Calculated properties

TaMoC₂ in P-6, at the lattice parameters of TaNbC₂; HSE; electronic DOS in a window of about ±0.4 eV centered on the Fermi energy 0.289 states/eV per atom